DFT results

gas-phase ligand exchange between SiCl(CH3)3 and BH3 to form SiHCl(CH3)2 and BH2CH3 / r2SCAN-D4//ωB97X-D3(BJ) (remark: not checked against measurements) / activation enthalpy at 298 K (from separated reactants, singlet path) 34.3 kJ/mol
Ge(100) slab with O surface coverage of 12.5 atoms per square nanometre, built from the bare p(2×2) surface with buckled dimers, 1.28 nm² cell / r2SCAN+rVV10 (remark: a rebuilt layer, which a real surface needn't reach) / mean Bader charge before the modification (lifted surface Ge bonded to 2 O of the added atoms) 0.03 e / mean Bader charge after the modification (lifted surface Ge bonded to 2 O of the added atoms) 1.33 e
nickel disilicide (Fm-3m, No. 225), isolated [110] nanowire with a diameter of 0.81 nm, made, 15 atoms per repeat, as Ni5Si10 / RPBE on rescaled r2SCAN geometries (remark: this method missed its lab check on elements' work functions; run without spin, though it may be magnetic) / work function 4.50 eV
Mo(CO)6 on Si-terminated hexagonal MoSi2(10-11) / optB88-vdW//rev-vdW-DF2 (remark: the same calculation in rev-vdW-DF2 missed its lab check) / adsorption energy (negative if bound) -0.55 eV / formation energy (against Mo(s), CH4(g), H2O(g) and H2(g)) 10.18 eV
gaseous Mo(CO)4(OH2)⁺, doublet, cation of: aquatetracarbonylmolybdenum / ωB97X-D3(BJ) / highest Hirshfeld spin population on one carbonyl ligand 0.15 / Hirshfeld spin population on the aqua ligand 0.02
wz-CoO(0001) with 5.7 bridging OH nm⁻², as a model of the native oxide on cobalt, bis(ethylcyclopentadienyl)ruthenium adsorbed on a full inhibitor layer of acetic acid (bound by AcOH + OH* → C2H3O2* + H2O; 5.7 per nm²), less one molecule per cell,, 1.40 nm² cell / transition-state theory on HSE06-D3(BJ)//r2SCAN+rVV10 (remark: not checked against measurements; with estimated vibrations) / Arrhenius activation energy of molecular desorption (250 °C) 0.69 eV / log10 of the rate constant of molecular desorption in s⁻¹ (150 °C) 10.0 / log10 of the rate constant of molecular desorption in s⁻¹ (250 °C) 11.6 / log10 of the rate constant of molecular desorption in s⁻¹ (350 °C) 12.7
free-standing h-BN monolayer with one N vacancy and one Br atom on its surface, the relaxed defect's two sides differ, and one is called the upper / transition-state theory on rev-vdW-DF2 on r2SCAN+rVV10 geometries (remark: not checked against measurements; the atom probably desorbs more easily than it passes; assumes that the spin changes freely; rough, by a factor of ten or more; no tunnelling) / log10 of the rate of crossing the barrier through the sheet in s⁻¹ (from where it lands from above, 25 °C) -100.9 / log10 of the rate of crossing the barrier through the sheet in s⁻¹ (from where it lands from above, 400 °C) -38.3
initially bare amorphous HfO2, after adsorbing 5.0 HCl per nm², 1.20 nm² cell / RPBE//r2SCAN+rVV10 (remark: a rebuilt layer, which a real surface needn't reach; one patch of a glass that a learned potential made) / shift of the vacuum level from the unmodified surface (against the potential deep in the slab) 0.38 eV
Mg(CF3)Cl⁻(g) → MgCl(g) + CF3⁻(g) / ωB97M-V//ωB97X-D3(BJ) (remark: not checked against measurements) / dissociation energy at 0 K 2.18 eV
otherwise H-covered Si(110), band of the bend of SiH bonded to three Si (8 modes per cell) at the reacting site after the step SiHCl3(g) → SiCl3* + H* (at two bonded surface atoms (bare Si and bare Si)), 1.3 nm² cell / r2SCAN+rVV10 (remark: the product may have lower forms) / harmonic wavenumber (intensity-weighted mean) 633 cm-1 / harmonic wavenumber with D in place of H 473 cm-1
F interstitial in amorphous In2O3, at a site where it rests at charge -1 as a fluoride ion, with F bonded to In at 2.15 Å, In at 2.19 Å, Fermi level at the conduction band minimum, against ½F2 / DD-PBE0 (remark: a learned potential made the glass; not checked against measurements; one site in one model) / formation energy (charge -1) -2.82 eV
the gas-phase reaction Ga(Me-amd)3 → Ga(Me-amd)2 + Me-amd, Me-amd: N,N'-dimethylacetamidinato / PBE0-D3(BJ) (remark: not checked against measurements) / bond dissociation enthalpy at 298 K 342.7 kJ/mol / reaction entropy at 298 K and 1 bar 198 J/(mol K)